First-principles data

## clean silicon (100) surface with p(2×2) dimer buckling, band of the rock of CH3 bonded to Si (mixed with the antisymmetric Si-C stretch of CH3 bonded to Si; the 3rd highest in wavenumber of 3 such; 2 modes per cell) at the reacting site after the step SiMe3Cl → SiMe3* + Cl*, 1.2 nm² supercell
DFT-PBEsol results
remark: not checked against measurements; the product may have lower forms; rough, from few k-points
in-plane IR intensity per cell (x + y): 22 km/mol

## hydroxylated α-cristobalite SiO2(101) (single silanols, 4.9 OH/nm²), band of the O-H stretch of OH bonded to Ru and Si (one mode per cell) at the reacting site before the step O-Ru(C5H5)* + H2O → O-Ru(OH)* + CpH (earlier: RuCp2 binds at O-H and loses Cp as CpH), 1.6 nm² supercell
DFT-PBEsol results
remark: not checked against measurements; rough, from few k-points
in-plane IR intensity per cell (x + y): 73 km/mol